Computed values

Crystal & Symmetry & Case & Functional & Remark & Result \\
\hline
calcium zinc aluminum germanide Ca2Zn4AlGe3 & P-4m2 & silicon-on-germanium substitution (5-fold site), 1 out of 12 & r2SCAN & - & a 4.169 Å; c lattice constant 10.82 Å; average distance from the dopant site to its 5 nearest neighbors 2.488 Å; atomic volume change ΔΩ/Ω0 -0.372 % \\
Sr2Pd4P3Sb & P-4m2 & cadmium-on-antimony substitution, 1 out of 4 & r2SCAN & - & electronic density of states near the Fermi level (within about 0.4 eV) 0.479 states/eV per atom \\
lanthanum yttrium sulfide La5Y3S8 & R-3m & barium-on-lanthanum substitution (site 1 of 3), 1 out of 10 & PET-OMat-S (machine-learned potential) & - & energy of substitution 0.98 eV \\
HfTaAu intermetallic & P4/nmm & - & PBEsol & - & formation energy from the elements -0.35 eV per atom \\
CdZn5S2Se4 & P3m1 & neutral Cd-on-Zn antisite (site 4 of 5), 36-atom cell, from the pure elements & r2SCAN & - & E_f 0.36 eV \\
magnesium copper phosphide MgCu4P2 & P4_2/mnm & (001) slab, 9.3 Å slab & r2SCAN & - & mean nearest-neighbour distance 2.311 Å; slab thickness between the outermost nuclei 7.904 Å; shortest interatomic contact 2.224 Å \\
sodium rhodium fluoride Na2RhF6 & P-31m & neutral hydrogen interstitial, 27-atom supercell, referenced to the pure elements & PBEsol & doubtful & E_f -1.31 eV \\
magnesium mercury zinc sulfide MgHg2ZnS4 & R3m & (11-20) slab, 10.1 Å slab & HSE06 & - & mean nearest-neighbour distance 2.397 Å; slab thickness between the outermost nuclei 8.674 Å; shortest interatomic contact 2.278 Å \\
In8PAs3Sb4 & Pm & neutral As-on-In antisite (site 8 of 8), 32-atom cell, from the pure elements & MACE-MPA-0+D3(BJ) (machine-learned potential) & - & E_f 1.19 eV \\
Zn2SnSiN4 & I-4 & - & r2SCAN & - & a 4.589 Å; c lattice constant 8.936 Å \\
MgNi6Ga8 intermetallic & R-3 & (0001) slab, 9.6 Å slab & r2SCAN-L & - & work function φ 4.51 eV \\
TiTa2W3 intermetallic & P4/mmm & hafnium-on-tantalum substitution, 1 out of 8 & PBEsol & - & energy of substitution 0.66 eV \\
cobalt(III) chloride & C2/m & - & PBEsol0 & - & theoretical largest Eg near the Fermi energy 4.001 eV; theoretical gap between the highest occupied and lowest unoccupied levels 4.001 eV \\
magnesium lanthanum silver silicide MgLaAgSi2 & I-4m2 & (100) slab, 8.5 Å slab & LDA & - & electronic density of states near the Fermi level (within about 0.2 eV) 0.600 states/eV per atom \\
TiFe2Rh & F-43m & (110) surface, 4.2 Å film & PBEsol & doubtful & net magnetic moment μ 1.07 μB/atom \\
La4SbSe3 & Pmmm & - & r2SCAN & - & a 4.407 Å; cell length b 6.236 Å; c lattice constant 8.800 Å \\
gold gallium selenide AuGaSe2 & P4_2/m & neutral selenium vacancy, 32-atom supercell, referenced to the pure elements & MACE-MPA-0 (machine-learned potential) & - & E_f 1.66 eV \\
LaYBC2 & I4mm & - & PET-OMat-S (machine-learned potential) & - & formation energy from the elements -0.38 eV per atom \\
Sc3Zn4Al2 & C2/m & (010) surface, 8.6 Å film & PBEsol & - & electronic density of states near the Fermi level (within about 0.2 eV) 0.930 states/eV per atom \\
PtNi2Te3SeS2 & P1 & - & r2SCAN+rVV10 & - & atomic volume 20.0 Å³ per atom \\
K2NaTiOF5 & I4mm & (100) surface, 11.7 Å film & PBEsol & - & specific surface energy 0.38 J/m^2 \\
La2PdAl2 intermetallic & C2/m & - & r2SCAN & - & a 10.90 Å; cell length b 4.732 Å; c lattice constant 10.30 Å; calculated density 6.013 g/cm³; mean nearest-neighbour distance 2.810 Å; ∠(a, c) of the conventional cell 114.4 ° \\
YAgSnPbS4 & P2/m & - & MACE-MPA-0 (machine-learned potential) & - & shear modulus (VRH average) 20.83 GPa; Hill-averaged Young's modulus 55.97 GPa; ω_max(Γ) of the simulation cell 260.3 cm-1; Hill-averaged Poisson ratio 0.343; isotropic aggregate VP 3.930 km s⁻¹; transverse sound velocity vt of the polycrystalline aggregate 1.921 km s⁻¹ \\
Mg3Sc4Rh intermetallic & P4/mmm & (110) slab, 11.5 Å slab & HSE06 & doubtful & spin polarisation in the vicinity of the Fermi level 4.66 % \\